First-principles data

Task: estimate the DFT (r2SCAN) result for anatase HfO₂ (remark: doubtful: it includes the strain energy of another functional's geometry).
Answer: energy relative to the fluorite phase -37.42 meV per atom

Q: What does WC give for anatase-type ZrO₂ (remark: doubtful: it includes the strain energy of another functional's geometry)?
A: The energy relative to the fluorite phase is 7.98 meV per atom.